[LAK on r2SCAN geometries] amorphous InGaZnO4 (cooled at 3 K/ps), O atom (bonded to 1 In and 3 Ga; 3.70 Å from the defect) at interstitial H (charge -1; as H on metal; nearest metals Ga at 1.7 Å, Zn at 1.8 Å, Ga at 2.5 Å, In at 2.9 Å and In at 3.2 Å) (remark: such values missed their lab check; a learned potential made the glass; usually not the lowest form at this charge): quadrupole coupling C_Q of ¹⁷O = 2.35 MHz